HSE06 on r2SCAN geometries predicts that a Ga atom (bonded to 4 O; 2.89 Å from the defect) at an O vacancy holding one H (charge +1; as H on metal; the missing O was bonded to 1 In, 1 Ga and 1 Zn; nearest metals Zn at 1.9 Å, In at 2.2 Å, Zn at 2.7 Å, Ga at 2.9 Å and In at 3.2 Å) in InGaZnO₄ in a low-density amorphous state at 5.24 g/cm³ (remark: such values missed their lab check; a learned potential made the glass) has a ⁷¹Ga QCC (C_Q) of 27.4 MHz.
r²SCAN predicts that a Ga atom (with a share of the trapped electrons; neighbours O at 1.92, 1.95 and 1.97 Å; nearest metal Ga at 2.36 Å; 2.71 Å from the defect) at an O vacancy holding one H (charge -1; as H on metal; the missing O was bonded to 3 Ga; nearest metals Ga at 1.7 Å, Ga at 1.9 Å, Ga at 2.2 Å, Ga at 2.7 Å and Ga at 3.2 Å) in am-Ga₂O₃ (remark: such values missed their lab check; a learned potential made the glass; metals trap two of the electrons, and in HSE06 such forms are almost never as stable as charge +1; the sign means little, as η is near 1) has a ⁷¹Ga QCC (C_Q) of 18.9 MHz and a η (EFG) of 0.93.